Computed values

r²SCAN ΔSCF energy and orbital transition dipole, with a fixed refractive index gives hBN with substitutional C at B(-1,0), B(0,0), B(1,0), B(1,1), N(-1,-1), N(0,-1), N(1,0) and substitutional Be at B(0,1) under (+1, +2)% strain a radiative recombination lifetime of 1.63 ns.
ΔSCF r²SCAN with transition dipole from the orbitals predicts that 3C-SiC:ClV⁺ with strain (%) = (+2, 0, −2) has a radiative recombination lifetime of 203 ns.
ΔSCF r²SCAN with transition dipole from the orbitals predicts that the neutral OV center in 3C-SiC with three Ge cap atoms under (+1, +1, +1.2)% strain has a radiative recombination lifetime of 34.5 ns.
ΔSCF r²SCAN with transition dipole from the orbitals gives the diamond NV⁻ center under an applied strain of (0, 0, +1.5)% a radiative recombination lifetime of 17.3 ns.